Formula & Symmetry & Case & Functional & Remark & Result \\
\hline
Si2GeO6 & C2, monoclinic & under biaxial strain of +2.4% in the (001) plane & vdW-DF-C09 & - & harmonic mean of the directional hole effective masses 3.064 m0 \\
ZrPtS4 & P2/c & at 4 GPa & PBE+D3(BJ) & - & harmonic mean of the directional hole effective masses 0.453 m0 \\
KLaSn2O6 & Amm2 & +1% biaxial strain in the (010) plane & PBEsol & doubtful & harmonic mean of the directional hole effective masses 2.012 m0 \\
ZrSi2O6 & C222, orthorhombic & under biaxial strain of -3% in the (100) plane & LDA & doubtful & harmonic mean of the directional hole effective masses 2.321 m0 \\
HgZnS2 & P3m1 & - & TASK & - & harmonic mean of the directional hole effective masses 0.452 m0 \\
CaMg2PBi & P3m1 & +2.4% biaxial strain in the (11-20) plane & PBEsol & - & harmonic mean of the directional hole effective masses 0.173 m0; strain energy per atom 7.325 meV per atom; mean in-plane stress (negative in compression) 1.909 GPa \\
MgCdHgSe3 & P3m1 & - & LDA & - & harmonic mean of the directional hole effective masses 0.102 m0; polycrystalline shear modulus in the Voigt-Reuss-Hill approximation 13.13 GPa; VRH Young's modulus 36.54 GPa; C11 81.75 GPa; C12 49.63 GPa \\
MgPbSSe & R3m & - & revPBE & - & harmonic mean of the directional hole effective masses 0.316 m0 \\
Sc2AsPO8 & I-4m2, tetragonal & uniaxial ε_[100] = +3%, ε_⊥ = 0 & r2SCAN & - & harmonic mean of the directional hole effective masses 3.252 m0 \\
In2SeS & P-3m1, trigonal & +1% biaxial (0001) strain at constant perpendicular cell length & PBE+D3(BJ) & - & harmonic mean of the directional hole effective masses 0.160 m0; strain energy per atom 1.032 meV per atom; mean in-plane stress (negative in compression) 0.885 GPa \\
Mo2Se3Te & P3m1, trigonal & under biaxial strain of -0.8% in the (0001) plane & LDA & - & harmonic mean of the directional hole effective masses 1.383 m0 \\
Ba2PbSn3O9 & P4/mmm, tetragonal & uniaxial [100] strain of +3% & r2SCAN & doubtful & harmonic mean of the directional hole effective masses 1.161 m0 \\
α-quartz SiO2 & - & under biaxial strain of -0.75% in the (0001) plane & PBE+D4 & doubtful & harmonic mean of the directional hole effective masses 3.443 m0 \\
CuYCl4 & P2/m, monoclinic & - & r2SCAN & doubtful & harmonic mean of the directional hole effective masses 2.946 m0 \\
Al4P2AsSb & R3m & - & PBEsol+D3 & doubtful: the gap is so narrow that the bands may be inverted & harmonic mean of the directional hole effective masses 0.272 m0 \\
LiAsO2 & P3m1, trigonal & - & PBE+rVV10L & - & harmonic mean of the directional hole effective masses 0.447 m0 \\
calcite-type InBO3 & - & - & PBEsol & - & harmonic mean of the directional hole effective masses 1.538 m0 \\
Mg2TiHfO6 & R3, rhombohedral & - & PBEsol & doubtful & harmonic mean of the directional hole effective masses 2.849 m0 \\
GeSn3O8 & Cmmm, orthorhombic & - & rev-vdW-DF2 & - & harmonic mean of the directional hole effective masses 1.625 m0 \\
WSeTe & - & 2D sheet, uniaxially strained in-plane by +2%, normal to a shortest lattice vector & GLLB-SC & - & harmonic mean of the directional hole effective masses 0.417 m0 \\
fluorite-type BaCl2 & - & - & LDA & - & harmonic mean of the directional hole effective masses 1.035 m0 \\
Hf2ZrSnO8 & Cmmm & at 1.5 GPa & PBE & - & harmonic mean of the directional hole effective masses 1.895 m0 \\
BAlN2 & P-4m2, tetragonal & under biaxial strain of -1% in the (001) plane & LDA & doubtful & harmonic mean of the directional hole effective masses 0.751 m0 \\
Ta2O5 & Pmmn, orthorhombic & - & GLLB-SC & - & harmonic mean of the directional hole effective masses 2.567 m0 \\
Cd4Pb2S3Se3 & P3m1, trigonal & - & PBEsol+U & doubtful & harmonic mean of the directional hole effective masses 0.831 m0 \\
Ti2N2O & Cmc2_1, orthorhombic & - & r2SCAN & doubtful & harmonic mean of the directional hole effective masses 1.848 m0 \\
NaCrO2 & C2/m, monoclinic & - & PBE & doubtful & harmonic mean of the directional hole effective masses 3.517 m0 \\
SnTiN2Cl2 & Pmm2, orthorhombic & - & LDA & doubtful & harmonic mean of the directional hole effective masses 0.568 m0 \\
Ga2B2N3As & P-6m2, hexagonal & - & rev-vdW-DF2 & - & harmonic mean of the directional hole effective masses 0.183 m0 \\
ScAlN2 & P-4m2, tetragonal & - & PW91 & - & harmonic mean of the directional hole effective masses 1.931 m0 \\
SnGeS2 & P4mm, tetragonal & - & SCAN & - & harmonic mean of the directional hole effective masses 0.312 m0 \\
Na3WN3 & Cc, monoclinic & under biaxial strain of +0.5% in the (010) plane & PBE & doubtful & harmonic mean of the directional hole effective masses 3.300 m0 \\